Simulation summary

[PBEsol] dhcp palladium (0001), film 4.5 angstroms in thickness: γ_surf = 1.64 J m⁻² [experiment: Pd (fcc, Fm-3m): mean surface energy 2.1 J/m²]
[HSE06] ordered Li2La2Si0.5Ge2.5 (Cm) (remark: doubtful: it includes the strain energy of another functional's geometry): E_mix (ref. Li2La2Ge3 and Li2La2Si3, both Cmcm) = -5.194 meV per atom
[PET-OMAD-S (machine-learned potential)] L12 AlZr3: formation enthalpy = -0.32 eV/atom
[PBEsol] ordered In0.5Ga0.5AlO3 (R3), neutral missing gallium atom, 40-atom host supercell: average displacement of first-nearest-neighbor atoms away from the defect site = 0.182 Å, maximum displacement of a host atom from its unrelaxed position = 0.432 Å
[r2SCAN] Ge3Si3N8 (Pm), O substituting for N (site 7 of 8), 1 in 16: ΔE_sub = 1.02 eV
[PBE] Pt3CoSi4 (P21/m) (remark: doubtful: it includes the strain energy of another functional's geometry): formation enthalpy = -0.62 eV/atom
[PBE] Si2GeN4 (P21/m), C substituting for N (site 4 of 4), 1 in 16: unit-cell edge length a = 7.833 Å, length of lattice vector b = 3.002 Å, unit-cell parameter c = 7.854 Å, ⟨d⟩ from the doped site to its 3 NNs = 1.823 Å, atomic volume change ΔΩ/Ω0 = 1.333 %
[PBE] MgZn4S5 (R3m), (11-20) surface, 5.8 Å film: average distance from each atom to its closest neighbor = 2.307 Å, vertical distance between the film's topmost and bottommost nuclei = 4.262 Å, shortest interatomic distance d_min = 2.265 Å
[WC] TiPt3Si4 (Pm): D(E) averaged from about 0.4 eV below to about 0.4 eV above EF = 0.492 states/eV per atom
[PBEsol] ordered Ba0.5Sr0.5HfO3 (100) (I-42m), film 5.8 angstroms in thickness: γ_surf = 1.13 J m⁻²
[vdW-DF2] fluorite-type nickel disilicide, cobalt replacing nickel, 1 in every 8 substituted (remark: doubtful: it includes the strain energy of another functional's geometry): ΔE_sub = -0.39 eV
[PBEsol] CuAl7 (P2/m), neutral Al vacancy (site 1 of 5), 32-atom cell, Cu-rich (remark: doubtful): ΔEf = 0.69 eV